Calculations on randomly distributed Ta vacancies in tantalum(III) nitride (TaN) in P-6m2 (5.9 per 100 lattice sites, or 12% of the Ta sites, atoms at rest, averaged over directions) with r²SCAN + Kubo-Greenwood on PBEsol geometries (remark: not checked against measurements; unreliable and perhaps mostly an artifact, as the method gives even the perfect crystal a sizable resistivity; the host has few or slow carriers, so it may be off severalfold) yield a residual resistivity of 615 μΩ cm and a residual resistivity per defect concentration of 100 μΩ cm per % of sites. With r²SCAN on HSE06 geometries, we obtain for interstitial Ni in monoclinic HfO2 in P21/c (charge -1, spin 1/2, about C1 symmetry, nucleus: O with 4 Hf at 2.10 to 2.26 Å and 1 Ni at 2.14 Å, 2.14 Å from the atom with the most spin) (remark: this charge is never the stable one) a quadrupole coupling eQVzz/h of ¹⁷O of 1.56 MHz and a net spin on the atom (in its Voronoi cell) of 0.074 electrons. Calculations on the aqueous cleavage of the Ti-O bond of Ti(OH)3-OSi(OH)3 (a cluster model of a silicate of Ti) by OH⁻ (3 further explicit waters, etchant at 1 mol/L, hydrolysis) with PBE0-D3(BJ)/SMD//B3LYP-D4 (remark: this method missed its lab check; the vibrations don't confirm a saddle; the metal has fewer neighbors than in many solids, so may react far more easily than its film; the metal may hold too few waters; ωB97M-V's barriers on metals are below measured ones; forms with a further bridge, which can be much lower, were left out) yield a Gibbs energy barrier at 25 °C (largest rise from the reactants or any minimum reached first) of 46.2 kJ/mol and a log10 of the Eyring rate per bond in s⁻¹ (25 °C, 1 mol/L of etchant) of 4.7. Calculations on isopropoxodimethylaluminium adsorbed on a full inhibitor layer of acetic acid (bound by AcOH → C2H3O2* + ½ H2; 6.7 per nm²) on clean Cu(111) (1.48 nm² cell) with r²SCAN+rVV10 (remark: the inhibitors move aside, over an unknown barrier) yield a shortest distance from the molecule's C to the surface's Cu of 2.11 Å, a shortest distance from the molecule's Al to an inhibitor's O of 1.79 Å, a height of the precursor's Al above the undisturbed layer's top heavy atom of 0.0 Å and a net Bader charge of the adsorbed molecule of 0.39 e. With PBEsol on r²SCAN geometries, we obtain for Fe substituting for Al at the I2 intrinsic stacking fault on (0001) in aluminium nitride (AlN) in P63mc (charge 0) (remark: not checked against measurements) a segregation energy (on the site nearest the fault plane, negative if bound) of -0.130 eV. With HISS, we obtain for a Si dangling bond back-bonded to three C atoms near the interface of SiO2 on the polar faces of 4H-SiC (model 3) (0.6 Å into the 4H-SiC from interface 1, the Si face, (0001), of 4H-SiC against SiO2, total charge +1, reaction: Si-H + H on an anion → bare Si + H2) (remark: one path at one site in one model; the reactants have a lower arrangement; the same calculation in HSE06 missed its lab check) a forward barrier of 0.93 eV and a reaction energy (final less initial state) of 0.40 eV. With r2SCAN meta-GGA, we obtain for a complex of a Si-on-C antisite and substitutional vanadium on the Si site in 4H-carborundum in P63mc (4H polytype, charge +2, Cs symmetry, atom: the defect's Si, with 3 C and 1 V as neighbours) a single-atom (Einstein) wavenumber (stiffest axis, with all other atoms held) of 675 cm-1, a single-atom (Einstein) wavenumber (middle axis, with all other atoms held) of 412 cm-1 and a single-atom (Einstein) wavenumber (softest axis, with all other atoms held) of 320 cm-1. With HSE06 hybrid DFT, we obtain for substitutional defect Ga_Mo in an unsupported 2H-MoS2 sheet one monolayer thick (remark: such sites, shapes and spins missed their lab check) a net spin moment (charge -2) of 1 μB, a distance from the Ga atom to its nearest neighbour, S (charge -2) of 2.38 Å and a Bader charge of the Ga atom (charge -2) of 1.39 e. With rev-vdW-DF2, we obtain for BF adsorbed on the Mo(321) surface a shortest bond from adsorbate B to surface Mo of 2.23 Å and a B-F bond length within the adsorbate of 1.36 Å. Calculations on an In atom (bonded to 5 O at 2.09 to 2.56 Å) in a-InGaZnO (In:Ga:Zn = 4:2:3) (defect-free, quenched sample 2) with r2SCAN meta-GGA (remark: such values missed their lab check, which had only other elements; a learned potential made the glass; the sign means little, as η is near 1) yield a quadrupole coupling C_Q of ¹¹⁵In of 153 MHz and a field-gradient asymmetry η of 0.98. With r²SCAN+rVV10//rev-vdW-DF2, we obtain for the reaction Rh(hfac)* + H* → Rh* + Hhfac* on Rh(111) (Hhfac: hexafluoroacetylacetone (enol), hfac: hexafluoroacetylacetonate) (remark: the same calculation in rev-vdW-DF2 missed its lab check; the saddle is only one stage's, and another may be higher; DFT didn't follow the whole path; the slab's lower magnetic state isn't used) an activation barrier from the separately adsorbed reactants of 0.99 eV. With HSE06 ΔSCF on r²SCAN+rVV10 geometries, we obtain for a Ni atom (in C10H10Ni; bonded to 8 C) of reacted NiCp2 (inserted into a surface Si-Si bond) on dimerized Si(100) (2×1) with a monolayer of H, one on each dimer atom (coverage 0.85 per nm²) (remark: its lab check passed, but had no case like this; its calibration, in a metal, may not carry over; other products may be lower; less sure for a transition metal in a compound) a core-level Ni 2p3/2 binding energy (from the vacuum level of the adsorbate-free surface, calibrated to one measured line) of 858.69 eV.